Simulation summary

At the r2SCAN+rVV10 level, YNi4GaAl2 (10-10) (R-3m, No. 166) (d_slab = 4.6 Å) shows a surface energy of 1.87 J/m².
According to r2SCAN+SOC, the (010) surface of ScPtGa (Pnma) (8.7 Å film) (remark: doubtful: it includes the strain energy of another functional's geometry) has a surface energy of 1.67 J/m².
According to DFT (r2SCAN), the (110) surface of Fe3Co3Pt2Ni2 (P4mm) (7.9 Å film) has a surface energy of 2.36 J/m².
At the hybrid DFT (HSE06) level, ordered Mg0.25Cd0.75S0.25Se0.75 (010) (Cm, No. 8) (d_slab = 8.5 Å) shows a surface energy of 0.32 J/m².